DFT results

## CsSbP2S7 (C2)
r²SCAN+rVV10 results
E_form: -0.56 eV/atom

## GdAlO3 (Pm-3m)
r2SCAN results
largest on-site spin moment (sphere-integrated): 6.94 μB
expt.: GdAlO3 (Pnma): ordered moment = 6.1 μB (for Gd, below 0.83 of the Néel temperature, neutron diffraction)

## Sc4NiIn12 (Im-3m)
r2SCAN results
electronic DOS at the Fermi energy: 0.32 per eV per atom

## AgAlP2O7 (P2_1/c)
r2SCAN results
elastic modulus c44: 74.4 GPa
elastic modulus c55: 48.7 GPa
elastic modulus c66: 60.1 GPa
elastic modulus c15: -6.4 GPa
elastic modulus c25: -16.0 GPa
elastic modulus c35: 5.8 GPa